GeBi2Te4 (R-3m), at 1.5 GPa / DFT-HSE06 / calculated bandgap energy 0.76 eV [lab value: GeBi2Te4 (R-3m) at ambient pressure: band gap = 0.18 eV]
trigonal F2 N1 Na4 P1 (P3m1), at a pressure of 9 GPa / DFT (LDA) / average volume per atom 12.7 Å^3/atom
trigonal ordered MoGe₀.₅Sn₀.₅ (P3m1) / revPBE (remark: doubtful: it includes the strain energy of another functional's geometry) / ΔHf 0.44 eV/atom
monoclinic O5 Ta1 V1 (Pm), at a pressure of 4.5 GPa / DFT-PBE / hole eff. mass (directional harmonic avg.) 1.878 m_0